DFT results

Crystal & Space group & Theory & Result \\
\hline
Cs$_3$SbF$_6$ & No. 146 & DFT-HSE06 & mass density 4.341 g/cc; mean nearest-neighbor separation 2.405 Å; unit cell dimension a 7.152 Å; c-axis lattice parameter 16.44 Å; ⟨d⟩ from the Cs site to its 6 NNs 3.025 Å \\
MoRu8 & I4/mmm & DFT-r2SCAN & mass density 12.06 g/cc; mean nearest-neighbor separation 2.675 Å; unit cell dimension a 8.090 Å; c-axis lattice parameter 3.805 Å; ⟨d⟩ from the Mo site to its 12 NNs 2.708 Å \\